First-principles data

A Cd substitutional on Ni (Cd_Ni) (site 1 of 2) in alpha-nickel molybdate (C2/m) (1/4 substitution) was studied in PBEsol+DMFT, where its maximum dynamically screened moment of a d shell in the paramagnetic state equals 1.860 μ_B and its maximum short-time (τ = 0) d-shell moment equals 1.905 μ_B.